First-principles data

ordered Hf₀.₇₅Ti₀.₂₅N (space group P4/mmm), V(Hf)⁰ (site 2 of 2), vs. pure elements, 32 atoms/cell / GGA-PBEsol / defect formation energy: 2.62 eV
MgMnPd₁₄ (space group P4/mmm), V(Pd)⁰ (site 5 of 5), vs. pure elements, 32 atoms/cell / GGA-PBEsol / defect formation energy: 1.57 eV
Pd₁₂Ag₃Ge (space group P4/mmm), V(Pd)⁰ (site 1 of 5), vs. pure elements, 32 atoms/cell / GGA-PBEsol / defect formation energy: 1.30 eV
TiRh₅As (space group P4/mmm), V(As)⁰, vs. pure elements, 28 atoms/cell / GGA-PBEsol / defect formation energy: 4.06 eV
Cd₆ZnS₄Se₃ (space group R3m), V(Cd)⁰ (site 4 of 6), vs. pure elements, 42 atoms/cell / SevenNet-l3i5 (machine-learned potential) / defect formation energy: 3.31 eV
Sc₄AuSeS₂ (space group P2/m), Nᵢ⁰, vs. pure elements, 32 atoms/cell / r2SCAN+SOC (remark: doubtful: it includes the strain energy of another functional's geometry) / defect formation energy: -0.20 eV
Ba₂Mg₃Al (space group R3̄m), Ba(Mg)⁰, vs. pure elements, 24 atoms/cell / SCAN+rVV10 (remark: doubtful: it includes the strain energy of another functional's geometry) / defect formation energy: 0.59 eV
C14 Be₂W (space group P6₃/mmc), Hᵢ⁰, beryllium-rich, 36 atoms/cell / PET-OMAD-S (machine-learned potential) / defect formation energy: 0.52 eV
Rh₄CuAl₃ (space group R3̄m), V(Al)⁰ (8-fold site), vs. pure elements, 32 atoms/cell / r²SCAN (remark: doubtful: two programs disagree under PBEsol) / defect formation energy: 4.01 eV
RuPt4 (space group I4/m), neutral H interstitial, 30-atom cell, Pt-rich / GGA-PBEsol / defect formation energy: 0.42 eV
LiVO2 (space group I41/amd), neutral Li interstitial, 32-atom cell, from the pure elements / r2SCAN+D3(BJ) (remark: doubtful: it includes the strain energy of another functional's geometry) / defect formation energy: 0.90 eV
ordered In₀.₅Ga₀.₅As (space group R3), V(As)⁰ (site 1 of 4), vs. pure elements, 32 atoms/cell / HSE (remark: doubtful: it includes the strain energy of another functional's geometry) / defect formation energy: 2.94 eV